Calculated properties

Within DFT (r2SCAN), P on Si's site with added H near the interface of Si2N2O on Si(001) (3.5 Å into the Si from interface 1) (remark: one site in one model; includes a wider rearrangement of the stack; an unsure charge correction; not checked against measurements) is found to have a binding energy (positive if bound) relative to interstitial H 8.4 Å into the Si (Fermi level at the VBM of Si) of 2.06 eV, a binding energy (positive if bound) relative to interstitial H 8.4 Å into the Si (Fermi level at mid-gap of Si) of 2.06 eV and a binding energy (positive if bound) relative to interstitial H 8.4 Å into the Si (Fermi level at the CBM of Si) of 2.09 eV.